Within r2SCAN+rVV10, a hexagonal InN(0001)B/rhombohedral Sb₂Te₃(0001) junction, coincidence cell 2 is found to have a work of separation of 0.518 J/m², a shortest distance across of 2.97 Å and an interface dipole of 0.805 eV.

Within r2SCAN+rVV10 with HSE06 band edges, orthorhombic Sb₂S₃(100) covered by tetragonal Ga₂AsP(100) [zincblende (110)] is found to have a valence offset (film less substrate) of 1.18 eV and a conduction offset (film less substrate) of 1.15 eV.

Within r2SCAN+rVV10 with HSE06 band edges, cubic BaSnO₃(110) covered by rhombohedral RbTmS₂(10-14) (remark: 4f levels left out) is found to have a valence offset (film less substrate) of 2.29 eV and a conduction offset (film less substrate) of 2.89 eV.

Within r2SCAN+rVV10 with HSE06 band edges, cubic PbSe(111) covered by rhombohedral Sb₂Te₂Se(0001) is found to have a valence offset (film less substrate) of -0.347 eV and a conduction offset (film less substrate) of -0.451 eV.